Simulation summary

According to LDA, Sr2RuGaN in P4/mmm, #123 has a N(E) within ~0.2 eV of E_F of 0.395 states/eV per atom.
According to LDA, AlIn2GaPSb3 in Pm has a volume of 28.6 Å³ per atom.
At the LDA level, IrCuAl2 in Cmme, #67 shows a N(E) within ~0.2 eV of E_F of 0.082 states/eV per atom.
At the SCAN level, V3MoSe2Te6 in P3m1, #156 (remark: doubtful: it includes the strain energy of another functional's geometry) shows a formation enthalpy of -0.43 eV/atom.
At the MS1 level, BeSiP2 in I-42d shows a volume of 16.7 Å³ per atom.
At the HSE06 level, CdInAlO4 in Imma, #74 shows a calculated smallest valence-to-conduction band gap at the same k-point of 3.063 eV.
According to PET-OMat-S (machine-learned potential), GaAl4N2P3 in I-4m2, #119 (biaxially strained by +1.6% in the (001) plane) (remark: without LO-TO splitting) has a maximum zone-center phonon frequency (no LO-TO splitting) of 561 cm⁻¹.
At the SevenNet-l3i5 (machine-learned potential) level, VRuCoPt in Pmmm, #47 shows a maximum zone-centre phonon frequency ω_max of the modelled cell of 255.5 cm⁻¹.
At the PET-OMat-S+D3(BJ) (machine-learned potential) level, Hf2ZrSnSe8 in P3m1, #156 shows a G_VRH of 25.15 GPa, an isotropic Young's modulus in the Voigt–Reuss–Hill (VRH) scheme of 62.01 GPa, an elastic tensor component C11 of 113.2 GPa, an elastic tensor component C12 of 28.31 GPa, an elastic tensor component C13 of 12.32 GPa and an elastic tensor component C33 of 49.40 GPa.
According to HSE06, CuAl5 in P-3m1, #164 has a calculated band gap of 0.00 eV.
According to r²SCAN, Sr6Se3TeS2 in C2/m, #12 has a volume of 30.9 Å³ per atom.
At the DD-r2SCANH level, Cs2Rb2MgCd3P4 in Fmm2 shows a calculated band gap of 1.75 eV.